Formula  Space group  System  Method  Remark  Result
bare amorphous InGaZnO4  -  surface Ga atom (bonded to 3 O, and to N of the adsorbate; 1.1 Å below the adsorbate-free surface's top heavy atom) beside the adsorbed product of the step Hf(NMe2)3* → Hf(NMe2)2* + NMe2* (earlier: Hf(NMe2)4 dissociates at its bond to NMe2), coverage 0.86 per nm²  HSE06 ΔSCF on r2SCAN+rVV10 geometries  its lab check passed, but had no case like this; one small patch, and a learned potential made the glass; the product may have lower forms  gallium 2p3/2 core-electron binding energy shift (ΔCEBE) from the same level in the substrate 0.00 eV
SiO2 (silicon(IV) oxide)  No. 92  α-cristobalite structure, in tension along [110], other stresses relaxed  r2SCAN  the structure may change to another form before the highest stress; past the first instability in r2SCAN  true tensile stress at 52.5% strain 67.2 GPa; true tensile stress at 53.8% strain 68.0 GPa
WCl5 adsorbed on hydroxylated β-Ga2O3(010), with 5.8 terminal OH and 5.8 bridging OH per nm²  -  coverage 0.73 per nm², intact  RPBE-D3//r2SCAN+rVV10  not checked against measurements; a bond of the surface opens  ΔE_ads (negative means binding) -2.08 eV
Pt ad-cluster of 2 atoms on Rh(111)  -  unreacted with the surface  r2SCAN+rVV10  this method missed its lab check; the slab's magnetism may be an artefact  energy of the heaped or upright form relative to the flat-lying form 2.42 eV
transition state for gas-phase ligand exchange between RuCl4 and Si2H6 to give RuHCl3 and SiH3SiH2Cl  -  singlet path  ωB97X-V  -  Si···Cl separation in the nascent bond 2.44 Å; Mayer bond index for the forming Si-Cl bond 0.51
a free-standing (110) film of 6 cation layers cut from rutile (P42/mnm) TiO2  -  2×1 cell, bare, doped with 1 La for Ti and 1 F for O per 38 Å² cell, dopants in the outermost cation layer  r2SCAN+rVV10  not checked against measurements  solution energy (taking up hexagonal La2O3 and HF and giving off rutile TiO2 and H2O) -0.610 eV per La; vacuum-level offset of the doped film minus that of the undoped film (dopant-side face relative to the opposite face) -2.63 eV
bare Ir(111)  -  ordered monolayer of the carboxylic acid C12H24O2 (R-COOH → RCOO* + ½ H2, R = undecyl), 3.93 molecules per nm², 1 per cell  optB88-vdW on rev-vdW-DF2 geometries  not checked against measurements; noisy by about 0.05 eV  WF of the uncoated surface 5.77 eV
bare monoclinic HfO2(001)  -  ordered monolayer of the phosphonic acid C11H26NO3P (R-PO(OH)2 → RPO3H* + H*, R = 11-aminoundecyl, H* on a surface anion), 2.53 molecules per nm², 2 per cell  r2SCAN+rVV10 on rev-vdW-DF2 geometries  not checked against measurements; the surface may rebuild to a lower form; protons moved, so the layer isn't quite the equation's product; includes a rearrangement of the surface  average reaction energy per adsorbate (uncoated surface and gas as reference, negative = favourable) -5.13 eV
gas-phase dissociation Ru(acac)2(cod) → Ru(acac)(cod) + acac  -  acac: acetylacetonato, cod: 1,5-cyclooctadiene  ωB97M-V//ωB97X-D3(BJ)  not checked against measurements  bond cleavage energy at 0 K 2.99 eV
Mo(PF3)6* dissociation into Mo(PF3)5* and PF3* on O-precovered Mo(110) (6.8 O/nm²)  -  1.75 nm² cell  harmonic transition-state theory on rev-vdW-DF2  this method missed its lab check on clean surfaces' barriers; a bond is so stretched that an adsorbate may be little more than its pieces  log₁₀(k_−1/s⁻¹), reverse step, per site with θ = 1 for each reacting adsorbate, T = 300 °C -5.3
MgF2(110)  -  ligand transfer F* + AlCl(CH3)2 → CH3* + AlFCl(CH3), which hands CH3 to a top Mg atom (originally bonded to 5 F; already with 1 CH3 in place of as many F), 1.58 nm² cell  HSE06-D3(BJ)//r2SCAN+rVV10  not checked against measurements  reactant adsorption energy before reaction (negative means binding) -2.02 eV
Pd (palladium)  No. 225  bound vacancy–phosphorus pair  PBEsol on rescaled r2SCAN geometries  not checked against measurements; run without spin, though r2SCAN would give the crystal moments  log₁₀(N_vac/N_host) for a trapped P fraction of 0.5 at T = 100 °C -23.0; log₁₀(N_vac/N_host) for a trapped P fraction of 0.5 at T = 400 °C -13.6; log₁₀(N_vac/N_host) for a trapped P fraction of 0.5 at T = 800 °C -9.2
the reaction CHCHCHCC* → C2H2* + CHCC* on Hf/N-terminated HfN(100)  -  -  harmonic transition-state theory on optB88-vdW//rev-vdW-DF2  the same calculation in rev-vdW-DF2 missed its lab check on barriers  log₁₀ of the forward rate constant kf (s⁻¹) at 200 °C 1.2; log₁₀ of the forward rate constant kf (s⁻¹) at 300 °C 3.2; log₁₀ of the forward rate constant kf (s⁻¹) at 400 °C 4.6; log₁₀(k_−1/s⁻¹), reverse step, per site with θ = 1 for each reacting adsorbate, T = 300 °C 9.1
SiHI3(a) → SiI3(a) + H(a) on the Si-terminated (110) face of Mo5Si3  -  -  RPBE//rev-vdW-DF2  it probably has a faster way to split; DFT didn't follow the whole path  ETS relative to the gas-phase reactant 0.74 eV
gas-phase dissociative ionization e⁻ + V(NtBu)I3 → VI3⁺ + NtBu + 2 e⁻  -  -  ωB97M-V//ωB97X-D3(BJ)  not checked against measurements; the double hybrid and the other functionals disagree  0 K thermochemical threshold energy 12.42 eV
MoP  P-6m2  W migration by the vacancy mechanism, on Mo's site, paired with a vacancy of Mo  PBEsol on r2SCAN geometries  not checked against measurements; a structure wasn't relaxed in its final electronic state  vacancy–solute binding energy, positive for attraction 0.11 eV
amorphous In-Ga-Zn oxide (In:Ga:Zn = 4:1:1)  -  O atom (bonded to 2 In, 1 Ga and 1 Zn at 1.97 to 2.26 Å), defect-free, quenched sample 7  r2SCAN with semicore states  such values missed their lab check; a learned potential made the glass  NQCC C_Q for ¹⁷O 2.98 MHz
V_N–O complex near the Si3N4/polar GaN interface  -  1.4 Å into the amorphous Si3N4 from interface 2, the N face, (000-1), of GaN against Si3N4  r2SCAN  one site in one model; shallow levels aren't counted  stable charge state at the VBM of GaN 1 e; equilibrium charge state with EF at the conduction band edge of GaN -1 e
Ti2AlC  No. 194  Ar at a vacancy trap on the Al sublattice, Ar next to 6 Ti and 6 Al  r2SCAN  not checked against measurements  ZPE-uncorrected E_bind(Ar_i–vacancy) with attraction taken as positive 3.69 eV; Eb of interstitial Ar to the vacancy (with ZPE, Eb > 0 for attraction) 3.71 eV
cubic gallium monoarsenide  -  defect pair of a H interstitial and substitutional S on the As site, charge 0, atom: Ga with 1 H at 1.61 Å and 3 As at 2.42 Å, 1.6 Å from the defect  HSE06 ΔSCF on r2SCAN geometries  such values missed their lab check, which had only other elements; one k-point can split like atoms by about 0.3 eV  Ga 2p core-electron binding energy shift (ΔCEBE) relative to the pristine lattice -0.46 eV
h-BN  P63/mmc  B on N's site next to interstitial H, at the measured lattice, charge 0, spin 1/2, about Cs symmetry, nucleus: N with 3 B at 1.45 Å, 3.26 Å from the atom with the most spin, mean of 2 alike  HSE06  -  nitrogen-14 hyperfine interaction tensor eigenvalue closest to zero 1.35 MHz; intermediate-magnitude principal value of the ¹⁴N hyperfine tensor 1.39 MHz; A(¹⁴N) principal value (largest in magnitude) 3.86 MHz; core contribution to A_iso(¹⁴N) -0.69 MHz
initially bare W(110), after adding 14.2 F per nm²  -  one impact of a neutral 15 eV Ar atom, incident along the normal, on a line that passes 1.68 Å from F 1.6 Å above the top and 1.37 Å from F 1.3 Å above the top, slab at 0 K, depths below the host's highest atom, negative above it  r2SCAN molecular dynamics  one trajectory, not a mean  Ek(projectile) at t = 71.4 fs 2.51 eV; Ek(projectile) at t = 87 fs 4.06 eV; Ek(projectile) at t = 101.1 fs 4.76 eV; Ek(projectile) at t = 114.6 fs 4.91 eV; Ek(projectile) at t = 127.9 fs 4.91 eV
CoSi2 (cobalt disilicide)  No. 225  Os diffusion via vacancies, on Co's site, paired with a vacancy of Co  RPBE on r2SCAN geometries  not checked against measurements; the host rearranges differently round the pair and the lone vacancy  vacancy–solute binding energy, positive for attraction 0.17 eV
the reaction SiH4* → SiH3* + H* on Ru(10-15) precovered with 8.9 O per nm²  -  1.35 nm² cell  harmonic transition-state theory on r2SCAN+rVV10//rev-vdW-DF2  the same calculation in rev-vdW-DF2 missed its lab check on clean surfaces' barriers; the layer rearranges into a higher form than its reference, and a lower one may exist; it may split as it lands; the search may have missed a lower arrangement of the layer; the saddle is mainly another motion than the bond's breaking  log₁₀ of the forward rate constant kf (s⁻¹) at 200 °C 9.3; log₁₀ of the forward rate constant kf (s⁻¹) at 300 °C 9.8; log₁₀ of the forward rate constant kf (s⁻¹) at 400 °C 10.1
F⁻-induced Si-H bond rupture in the Si(GeH3)3-H cluster of SiGe, with NH4⁺, in water  -  3 further explicit waters, etchant at 1 mol/L, its parts already together, associative path  ωB97M-V/SMD//B3LYP-D4  this method missed its lab check; the change with temperature is unreliable  ΔG‡ at 80 °C (maximum rise in G from the reactants or any prior minimum) 114.1 kJ/mol; common logarithm of the transition-state theory (TST) rate per bond per second with 1 molar pre-associated etchant at 80 °C -4.0
Co_2 on fully CH3-terminated Si(111) (one CH3 on each top Si atom)  -  lowest form found, unreacted with the surface  rev-vdW-DF2  the same calculation in r2SCAN+rVV10 missed its lab check; may include a change of the surface itself; an atom lies within the surface; the lowest form lies wholly beneath the top layer; includes the cost of raising sunken adatoms to the surface; a much lower form may have been missed; the flat form isn't level  island binding energy per atom with respect to well-separated adatoms (> 0 if bound) 0.23 eV; single-atom removal energy, referenced to an isolated adatom on the surface 0.46 eV
AlN (aluminium nitride)  No. 186  N interstitial at the c-type screw TD, Burgers vector [0001], line along [0001], lowest core structure found, one defect per 10.0 Å of line  HSE06 on r2SCAN geometries  not checked against measurements  (-1/-3) transition level above the bulk valence band maximum for the defect in bulk material 4.99 eV
clean, fully strained Si0.5Ge0.5(001)-2×1, lattice-matched in plane to Si (strain −2.0%)  -  reaction BH3(g) → BH2* + H* (dissociative adsorption; BH2 goes to the Ge atom and H to the Si atom) at the two atoms of one dimer (bare Si and bare Ge), 2.36 nm² cell  RPBE//r2SCAN+rVV10  not checked against measurements; one random arrangement of the alloy; other bonds change too  reaction energy from separated reactants to product -1.23 eV
gas-phase reaction Nb(CH(CH3)2)F4 + e⁻ → NbF4 + CH(CH3)2⁻  -  -  r2SCAN-D4//ωB97X-D3(BJ)  not checked against measurements  0 K thermochemical threshold energy 2.51 eV
gaseous GaH2(AsH3)  -  name: (arsine)dihydridogallium  binary-encounter-Bethe (BEB) theory on G0W0 levels//ωB97X-D3(BJ)  not checked against measurements  8 eV total electron ionisation (EI) cross-section 0.281 Å²; 10 eV total electron ionisation (EI) cross-section 0.734 Å²; 12 eV total electron ionisation (EI) cross-section 1.45 Å²; 15 eV total electron ionisation (EI) cross-section 2.80 Å²; 20 eV total electron ionisation (EI) cross-section 5.26 Å²; 30 eV total electron ionisation (EI) cross-section 8.16 Å²
HfZrO4  Pc  F on O's site next to Si on Hf's site, polar orthorhombic phase, Hf and Zr in alternate (001) planes, charge 0, spin 1/2, on the O site with 2 Hf and 1 Zr at a mean 2.11 Å, about C1 symmetry, nucleus: O with 1 Si at 1.72 Å, 2 Zr at 2.28 to 2.30 Å and 1 Hf at 2.34 Å, 1.72 Å from the atom with the most spin  r2SCAN on HSE06 geometries  this charge is never the stable one; in a test radical the isotropic part was over 25% off the all-electron value  a_iso(¹⁷O) -60.1 MHz; A_dip(¹⁷O) (A∥ = A_iso + 2A_dip) -7.65 MHz
amorphous oxide of In and Ga in the atomic ratio 1:5  -  Ga atom (with a share of the trapped electrons; neighbours O at 1.89, 2.00 and 2.04 Å; nearest metal Ga at 2.83 Å; 1.51 Å from the defect) at an O vacancy (charge 0; the missing O was bonded to 4 Ga; nearest metals Ga at 1.5 Å, Ga at 2.0 Å, Ga at 2.3 Å, Ga at 2.4 Å and Ga at 3.3 Å)  r2SCAN  a learned potential made the glass  s-electron gain inside the atomic sphere vs. the same atom with no defect 0.18